Task: estimate the r²SCAN result for N on O's site next to a vacancy of O in wurtzite ZnO in P63mc (charge -1) (remark: such values missed their lab check, which had only other elements).
Answer: initial-state ΔBE(Zn 2p) vs. defect-free crystal (single atom at r = 1.1 Å from defect center) 0.30 eV, initial-state ΔBE(Zn 2p) vs. defect-free crystal (single atom at r = 1.9 Å from defect center) 0.51 eV, ΔEB(Zn 2p) relative to the perfect crystal (initial state, mean of 2 atoms 2.5 Å from the defect centre) -0.60 eV, ΔEB(Zn 2p) relative to the perfect crystal (initial state, mean of 2 atoms 2.9 Å from the defect centre) 0.67 eV and initial-state ΔBE(Zn 2p) vs. defect-free crystal (single atom at r = 3.3 Å from defect center) -0.53 eV